Computed values

| compound | symmetry | case | theory | remark | ionization energy [eV] |
|---|---|---|---|---|---|
| RbScS2(11-20) slab | R-3m, rhombohedral | 9.5-Å-thick slab | WC | - | 3.9 |
| In5N3As2(11-20) slab | R-3m, rhombohedral | 5.2-Å-thick slab | HSE06 | doubtful: this k-mesh is coarse for a metal | 4.0 |
| Ca2AuO2Br(11-20) slab | R-3m, rhombohedral | 9.4-Å-thick slab | r²SCAN | - | 4.3 |
| BeCd2SeTe2(010) slab | Imm2, orthorhombic | 8.5-Å-thick slab | r²SCAN | - | 5.3 |
| Sn2PtS6 | C2/m | sheet, 2 layers | optB86b-vdW | - | 6.4 |
| KEuPdO3(100) slab | C2/m, monoclinic | 6.3-Å-thick slab | HISS | - | 4.6 |
| Cd4HgSTe4(11-20) slab | R3m, rhombohedral | 4.5-Å-thick slab | LDA | - | 5.6 |
| Rb2CdZn2S4(010) slab | C2/m, monoclinic | 7.7-Å-thick slab | LDA | - | 5.0 |
| hexagonal La2O2S(11-20) slab | P-3m1, trigonal | 6.0-Å-thick slab | HSE06@PBE | - | 4.7 |
| Pb3SeTe2(100) slab | Pmmn, orthorhombic | 8.9-Å-thick slab | HSE06 | - | 5.0 |
| Mg3S2Se(010) slab | Immm, orthorhombic | 5.3-Å-thick slab | r²SCAN | - | 5.5 |
| MoTe2 | - | freestanding sheet | r2SCAN+D3(BJ)-ATM | - | 5.0 |
| InCl3 | - | sheet | r²SCAN | - | 8.6 |
| InAl3N2As2(11-20) slab | P3m1, trigonal | 3.6-Å-thick slab | r²SCAN | - | 5.8 |
| PtS2Cl2 | C2/m, monoclinic | freestanding sheet, 4-layer stack | rVV10 | - | 7.0 |
| RbLuO2(11-20) slab | P6_3/mmc, hexagonal | 8.5-Å-thick slab | r2SCAN+D3(BJ) | - | 3.0 |
| Sn3S4Se2 | C2/m, monoclinic | freestanding sheet, layer number N = 1 | PBEsol+D3(BJ) | - | 6.2 |
| Ga4AlPSb4 | Imm2 | (100) surface, 4.2 Å film | HSE06 | - | 5.1 |
| KLi2SbSe4(100) slab | I-42m, tetragonal | 10.5-Å-thick slab | GGA-PBEsol | - | 5.8 |
| Cs2TeCl4Br2(101) slab | I4/mmm, tetragonal | 12.2-Å-thick slab | HSE06 | - | 6.4 |
| Pb2SeTe | Pmn21 | (110) surface, 12.6 Å film | r²SCAN | - | 4.7 |
| Mo2SeTe3 | P2/m | sheet, 1 layer | MS-PBEl | doubtful | 4.8 |
| LiAuS2(100) slab | C2/m, monoclinic | 13.4-Å-thick slab | GGA-PBEsol | - | 5.7 |
| SrCa2N2 | P-3m1 | (11-20) surface, 5.9 Å film | r2SCAN+rVV10 | - | 2.9 |
| NaTaBr6 | C2/m | sheet, 2 layers | SG4 | - | 6.8 |
| CdZrF6(001) slab | Fm-3m, cubic | 16.9-Å-thick slab | WC | - | 9.6 |
| ZrTi2SiO8(100) slab | Cmmm, orthorhombic | 9.5-Å-thick slab | HSE06 | - | 7.9 |
| SrSnS2 | Cm | (010) surface, 5.9 Å film | r²SCAN | - | 4.0 |
| LaAt3 | - | I substituting for At (2-fold site) in a sheet, 1 in 24 | SOGGA | - | 5.5 |
| VTaO4 | P21/c | (010) surface, 4.7 Å film | r²SCAN | - | 5.7 |
| Na2HgSe2(110) slab | I4/mmm, tetragonal | 9.0-Å-thick slab | TASK | - | 5.2 |
| BeHgS2(100) slab | Pna2_1, orthorhombic | 16.0-Å-thick slab | r2SCAN+SOC | - | 6.2 |